{"compound": "Sc5Se6", "space_group": "C2/m, #12", "method": "r2SCAN", "formation energy [eV/atom]": -1.94}
{"compound": "HgCd2F6", "space_group": "P-3m1", "system": "(01-11) surface", "method": "r²SCAN+rVV10", "surface energy [J/m2]": 0.57}
{"compound": "ordered ZnIn0.5Ga0.5AlSnN4", "space_group": "Pc, #7", "method": "r²SCAN+rVV10", "formation energy [eV/atom]": -0.59}
{"compound": "Fe2Co3P", "space_group": "P-3m1", "method": "r2SCAN", "largest atomic moment [μB]": 3.13, "magnetisation [T]": 1.98, "size of the spin polarisation at Fermi level [%]": 56, "lead of parallel spins over the best other order [meV per magnetic atom]": 111.7}
{"compound": "KSb(PO4)2", "space_group": "R-3", "method": "DD-r²SCANH with spin-orbit coupling", "excess of the least direct gap over the band gap by DD-r2SCANH [eV]": 0.19}
{"compound": "Nb4Al4Si7C14", "space_group": "P3m1, #156", "method": "r2SCAN", "formation energy [eV/atom]": -0.32}
{"compound": "Cs5Cd4As2Te2I3", "space_group": "Pmmm, #47", "method": "r²SCAN+rVV10", "volume [Å³/atom]": 37.8}
{"compound": "CuVS3", "space_group": "Pmn21, #31", "method": "r2SCAN", "bulk modulus [GPa]": 17}
{"compound": "ordered Hg0.5Cd1.5Ta2O7(20-1) surface", "space_group": "C2/m, #12", "method": "r2SCAN", "surface energy [J/m2]": 1.15}
{"compound": "LaAcCoAlO6", "space_group": "F-43m", "system": "(211) surface, no spin", "method": "r2SCAN", "surface energy [J/m2]": 1.78}
{"compound": "Ga7As3O18", "space_group": "P-1", "method": "r²SCAN+rVV10", "volume [Å³/atom]": 9.6}
{"compound": "CoHf29N40", "space_group": "C2/m, #12", "method": "r2SCAN", "formation energy [eV/atom]": -1.76}